According to r2SCAN, MgPt6Cu (Fm-3m, #225) (remark: metallic, and in good metals electrons carry most of the heat) has a κel at 300 K from the Wiedemann–Franz relation of 66 W/m-K, a B/G of 2.88, a longitudinal speed of sound of 4.31 km/s, a transverse elastic wave velocity vt of 2.10 km/s, an average sound speed v_avg of 2.36 km/s, a TD of 286 K and a κ_min of 0.79 W/m-K. At the r2SCAN level, YZr3N4 (Pm-3m, #221) (remark: metallic, and in good metals electrons carry most of the heat) shows a κel at 300 K from the Wiedemann–Franz relation of 43 W/m-K, a B/G of 1.48, a longitudinal speed of sound of 8.11 km/s, a transverse elastic wave velocity vt of 4.84 km/s, an average sound speed v_avg of 5.35 km/s, a TD of 685 K and a κ_min of 1.8 W/m-K. According to r2SCAN, Mg4Ir2GeSi (P-6m2, #187) (remark: metallic, and in good metals electrons carry most of the heat) has a κel at 300 K from the Wiedemann–Franz relation of 70 W/m-K, a B/G of 1.62, a longitudinal speed of sound of 5.41 km/s, a transverse elastic wave velocity vt of 3.15 km/s, an average sound speed v_avg of 3.49 km/s, a TD of 404 K and a κ_min of 0.99 W/m-K. According to r2SCAN, Ti2MnRh (P4/mmm, #123) (remark: metallic, and in good metals electrons carry most of the heat) has a κel at 300 K from the Wiedemann–Franz relation of 65 W/m-K, a B/G of 2.07, a longitudinal speed of sound of 6.66 km/s, a transverse elastic wave velocity vt of 3.61 km/s, an average sound speed v_avg of 4.03 km/s, a TD of 500 K and a κ_min of 1.3 W/m-K.